DFT results

Q: What does rev-vdW-DF2 with spin-orbit coupling give for GaS multilayer (N = 4) with stacking sequence (AbbA)(BccB)(AbbA)(BaaB) (sites lettered from the bottom, anions in capitals) (remark: not checked against measurements)?
A: The share of the CBM partial charge density in layer 1 from the bottom is 19 %, the share of the CBM partial charge density in layer 2 from the bottom is 31 %, the share of the CBM partial charge density in layer 3 from the bottom is 31 % and the share of the CBM partial charge density in layer 4 from the bottom is 19 %.